Simulation summary

| compound | symmetry | system | method | remark | result |
|---|---|---|---|---|---|
| bixbyite indium sesquioxide | Ia-3 | Li substitutional on In, ground-state structure at each charge state q | r2SCAN | not checked against measurements | relaxation volume (charge 0) -3.3 Å³; slope of the formation energy with tensile biaxial strain in the (001) plane (charge 0, minimum over orientations) -21 meV/%; slope of the formation energy with tensile biaxial strain in the (001) plane (charge 0, maximum over orientations) 130 meV/%; slope of the formation energy with tensile strain under uniaxial stress along [110] (charge 0, minimum over orientations) -7 meV/%; slope of the formation energy with tensile strain under uniaxial stress along [110] (charge 0, maximum over orientations) 93 meV/% |
| amorphous In-Ga-Zn oxide (In:Ga:Zn = 10:1:1) | - | In atom (with a share of the trapped electrons; neighbours O at 2.15, 2.17, 2.24 and 2.28 Å; nearest metal In at 3.05 Å; 2.03 Å from the defect) at an O vacancy (charge 0; the missing O was bonded to 4 In; nearest metals In at 2.0 Å, In at 2.0 Å, In at 2.5 Å, In at 3.0 Å and Zn at 3.4 Å) | LAK on r²SCAN geometries | such values missed their lab check, which had only other elements; a learned potential made the glass; it may ionize in a larger cell | quadrupole coupling C_Q of ¹¹⁵In -165 MHz; field-gradient asymmetry η 0.47 |
| cubic diamond (Fd-3m) with 0.781% substitution of C by N (dopant density 1.4×10²¹ cm⁻³) | - | ordered doping, neutral 3m-symmetry centers, lattice parameters constrained to undoped r2SCAN values, excluding spin-orbit coupling | r2SCAN | not checked against measurements | band velocity relative to the undoped band's (corrected for the array's band folding, conduction band, at the level that one electron per dopant would reach) 0.98; spectral weight kept by the unfolded band (conduction band, at the level that one electron per dopant would reach) 76 %; share of the band on N (conduction band, at the level that one electron per dopant would reach) 3.0 %; share of the band on the replaced atom before doping (conduction band, at the level that one electron per dopant would reach) 0.8 % |
| bare W(110) | - | surface W atom (bonded to 10 W, and to Cl of the adsorbate; level with the adsorbate-free surface's top heavy atom; one of 10 alike) beside the adsorbed product of the step MoCl3* → MoCl2* + Cl* (earlier: MoCl5 dissociates at its bond to Cl, then the fragment gives Cl to the face), coverage 0.88 per nm² | r²SCAN+rVV10 | one Cl had left the Mo atom beforehand, which the equation doesn't show; the product may have lower forms | shortest bond length W-W 2.65 Å; longest bond length W-W 3.19 Å; bond length W-Cl (to the adsorbate) 2.60 Å |